Formula & System & Theory & Remark & Result \\
\hline
monoclinic HfO$_2$ & H-O pair (H$_\text{i}$–O$_\text{i}$), net spin moment: 1 μB for charge +2, 0 μB for charge +1, metastable defect configuration for charge +1 & DFT-HSE06 & the pair isn't bound at some charges; one charge is only metastable; such energies were too low in their lab check & E$_{em}$^vert (e⁻ capture, initial q = +2) 3.21 eV \\
beta-Ga$_2$O$_3$ & substitutional Hg impurity at the Ga site (HgGa), charge 0, spin 1/2, on the Ga site with 6 O at a mean 2.00 Å, about C1 symmetry, nucleus: Ga with 6 O at 1.92 to 2.10 Å, 3.19 Å from the atom with the most spin & DFT-HSE06 & the isotropic part lacks core polarization & ⁶⁹Ga principal hyperfine coupling constant (smallest in magnitude) -30.0 MHz; intermediate-magnitude principal value of the ⁶⁹Ga hyperfine tensor -30.4 MHz; gallium-69 hyperfine parameter along the principal axis of strongest coupling -30.7 MHz \\
α-quartz SiO$_2$(0001), fully dehydroxylated, Si–O–Si bridged & etch step (*O)SiF3 + HCl(g) → *OH + SiClF3(g) (HCl breaking the last Si-O back bond; once the site has reacted with 3 HF), lateral cell size: 1.44 nm² & r2SCAN+rVV10 & - & length of the newly formed O–H bond in the product 0.97 Å \\
gallium zinc oxide (amorphous, 2 Ga per 1 Zn) & Ga atom (bonded to 4 O; 3.49 Å from the defect) at an O vacancy holding one H (charge +1; as H on metal; the missing O was bonded to 3 Ga; nearest metals Ga at 1.8 Å, Ga at 1.9 Å, Ga at 2.8 Å, Ga at 3.5 Å and Ga at 3.7 Å) & LAK on r2SCAN geometries & such values missed their lab check; a learned potential made the glass; includes a lasting rearrangement of the glass & quadrupole interaction constant C_Q of the ⁷¹Ga nucleus -23.4 MHz \\